## In5Al3Sb8 (space group Pm), neutral antimony vacancy (VSb) (site 8 of 8), periodic cell with 32 atoms
r²SCAN results
mean radial displacement of the defect's first coordination shell (positive outward): -0.246 Å
max. displacement of host atoms: 0.678 Å

## BaGa2Si2 (space group Cmcm), neutral silicon vacancy (VSi), periodic cell with 30 atoms
r²SCAN results
mean radial displacement of the defect's first coordination shell (positive outward): 0.037 Å
max. displacement of host atoms: 0.121 Å

## ScInGa2O6 (space group Cm), neutral oxygen vacancy (VO) (next to 1 Ga), periodic cell with 30 atoms
HSE results
mean radial displacement of the defect's first coordination shell (positive outward): -0.267 Å
max. displacement of host atoms: 0.272 Å

## MgVRuCo (space group F-43m), neutral antisite magnesium on the cobalt sublattice (Mg_Co), periodic cell with 32 atoms
r²SCAN results
mean radial displacement of the defect's first coordination shell (positive outward): 0.063 Å
max. displacement of host atoms: 0.072 Å